Simulation summary

We ran Boltzmann equation in r2SCAN+U on orthorhombic LaMoO3 (space group Pnma, orthorhombic) (temperature: 300) and found that its average frequency-normalised phonon broadening at room temperature from r2SCAN+U Boltzmann transport calculations is 2.21 % and its wave-like tunneling fraction of the lattice thermal conductivity at room temperature from the Boltzmann transport equation with r2SCAN+U is 7.10 %.
When the hexagonal W5N6(0001) surface (space group P6_3/mcm, hexagonal) is calculated with r2SCAN+rVV10, the surface energy is 2.93 J m⁻².
We ran r2SCAN on orthorhombic Zr3SiN (space group Cmcm, orthorhombic) and found that its bulk modulus K is 170 GPa.
When hexagonal Re2N (space group P6_3/mmc, hexagonal) (gap: HSE06, wavelength: 365, period: 100, width: 30, height: 125) is calculated with Meep, on r2SCAN, the WGP ER (λ = 365 nm) is 43.8 dB and the WGP transmittance at 365 nm is 65 %.
When rhombohedral Zr4CN3 (space group R-3m, rhombohedral) is calculated with isotropic Eliashberg theory in r2SCAN, the isotropic Eliashberg T_c is 7.8 K.
When PrCu2Sn2 (space group P4/nmm) is calculated with r2SCAN, the E_f is -0.46 eV per atom.
When tetragonal NiPdTe (space group P4/nmm, tetragonal) is calculated with r2SCAN+rVV10, the volume per atom is 16.7 Å³/atom.
When tetragonal Ti3BiTe (space group P4/nmm, tetragonal) (wavelength: 633, thickness: 10) is calculated with r2SCAN, from the optical spectrum, the free-carrier plasma energy is 1.80 eV.
We ran r2SCAN+U on orthorhombic Cu2NiO3 (space group Pmmn, orthorhombic) and found that its shear modulus is 61 GPa and its Young's modulus E is 158 GPa.
We ran r2SCAN on tetragonal Zr2Au (space group I4/mmm, tetragonal) and found that its shear modulus is 47 GPa and its Young's modulus E is 126 GPa.
We ran G0W0 with spin-orbit coupling on monoclinic lutetium oxyhydroxide (space group P2_1/m, monoclinic) and found that its calculated E_gap is 6.18 eV.
When orthorhombic Y3HgTe2 (space group Immm, orthorhombic) is calculated with PBEsol, the Allen–Dynes logarithmic average frequency is 9.4 meV and the product λ⟨ω²⟩ of EPC constant and mean square phonon frequency is 40 meV².